* ScPt₂Ge in P6₃/mmc: r²SCAN Im ε_inter at ħω = 3 eV 16, Im ε_inter at ħω = 5 eV 10